DFT results

Formula	Symmetry	Method	Calculated band gap Eg [eV]	lab value
monoclinic H5IO3	P21	r2SCAN+D4	2.32	-
hexagonal KZnAs	P63/mmc	r2SCAN+rVV10	0.88	-
orthorhombic Li2PdH4	Cmce	DFT-r2SCAN	1.28	-
tetragonal Na5BiMo4O16	I41/a	DFT-HSE06	4.60	-
monoclinic tellurium dioxide	P21/c	DFT-HSE06	3.27	TeO2 (α, P41212): optical gap = 3.75 eV
tetragonal Rb3PdF5	P4/mbm	DFT-HSE06	4.71	-
orthorhombic SrCaTi2O6	Ama2	G0W0 with spin-orbit coupling	3.92	-
trigonal Cs2LiScI6	P-3m1	DFT-HSE06	3.27	-